Computed values

In3B3As4Sb2 (space group P3m1) by PET-OMat-S (machine-learned potential) → ΔEf 0.32 eV per atom